DFT results

optB86b-vdW gives a parallel bilayer of SnS2 on H-MoTe2 sliding from AbA BcA to AbA CaB stacking (sites lettered from the bottom, anions in capitals, strained to a common lattice) (remark: not checked against measurements) an in-plane lattice constant of 3.587 Å.

optB86b-vdW predicts that a 3-layer stack of H-MoTe2 in AbA BaB AbA stacking (sites lettered from the bottom, anions in capitals) (remark: not checked against measurements) has a fixed lattice constant (a = a$_{monolayer}$) of 3.518 Å, an E$_{b}$ per interface of 26.09 meV/Å², an electrostatic potential difference (vacuum above minus vacuum below) of 0.0 mV and a P_2D (out of plane, positive upward) of 0.000 pC/m.

optB86b-vdW gives a 5-layer stack of WS2 in AbA BcB CaC AcA CaC stacking (sites lettered from the bottom, anions in capitals) (remark: not checked against measurements) a fixed lattice constant (a = a$_{monolayer}$) of 3.168 Å, an E$_{b}$ per interface of 25.26 meV/Å², an electrostatic potential difference (vacuum above minus vacuum below) of -115.4 mV and a P_2D (out of plane, positive upward) of -1.022 pC/m.

rev-vdW-DF2 predicts that a 5-layer stack of BN in Ab Ca Ac Ca Ab stacking (site order: bottom to top, uppercase = anion) (remark: not checked against measurements) has a fixed lattice constant (a = a$_{monolayer}$) of 2.509 Å, an E$_{b}$ per interface of 21.26 meV/Å², an electrostatic potential difference (vacuum above minus vacuum below) of 0.0 mV and a P_2D (out of plane, positive upward) of 0.000 pC/m.

LDA gives a 5-layer stack of WSe2 in AbA CaC BcB CbC BcB stacking (site order: bottom to top, uppercase = anion) (remark: not checked against measurements) a fixed lattice constant (a = a$_{monolayer}$) of 3.252 Å, an electrostatic potential difference (vacuum above minus vacuum below) of 131.6 mV and a P_2D (out of plane, positive upward) of 1.165 pC/m.

LDA gives CuInP$_{2}$S$_{6}$-type monolayer CuInP$_{2}$S$_{6}$ (under -1% biaxial strain, relaxed from a polar initial structure, polarization up) (remark: not checked against measurements) an in-plane lattice constant of 5.926 Å, an out-of-plane distance Δz between the two surface atomic planes of 3.34 Å, a P_2D (out of plane, positive upward) of 3.500 pC/m, a voltage of the top-side vacuum with respect to the bottom-side vacuum of 0.396 V and a mean in-plane 2D stress (positive if tensile) of -1.10 N/m.

optB86b-vdW predicts that an antiparallel bilayer of HfS2 sliding from AbC AcB to AbC BaC stacking (at -2% biaxial strain, sites lettered from the bottom, anions in capitals) (remark: not checked against measurements) has an in-plane lattice parameter a constrained to the monolayer value with the stated strain applied of 3.540 Å, a change in the electrostatic potential jump, upper minus lower vacuum of -129.9 mV, a switchable P_2D (half the absolute change in vertical dipole per area) of 0.575 pC/m, a 2D elastic stiffness constant C$_{11}$ of the monolayer of 95.0 N/m and a 2D elastic stiffness constant C$_{12}$ of the monolayer of 19.9 N/m.

r2SCAN+rVV10 gives a parallel bilayer of CdI2-type CaCl2 on InSe sliding from AbbA BcA to AbbA CaB stacking (atomic planes listed from the bottom, A/B/C for anions, layers strained to share one in-plane unit cell) (remark: not checked against measurements) an in-plane lattice constant of 4.026 Å, an in-plane strain ε$_{xx}$ = ε$_{yy}$ of the InSe layer of 0.52 %, a biaxial strain of the CdI2-type CaCl2 layer of -1.2 %, a change in the electrostatic potential jump, upper minus lower vacuum of -71.4 mV, a switchable P_2D (half the absolute change in vertical dipole per area) of 0.316 pC/m and an interlayer binding energy (in AbbA CaB stacking) of 11.54 meV/Å².